Simulation summary

crystal	symmetry	case	theory	remark	surface formation energy [J/m^2]
AgCuIn2S4	I-4	(100) surface, 14.0 Å film	DFT (r2SCAN)	doubtful: it includes the strain energy of another functional's geometry	0.89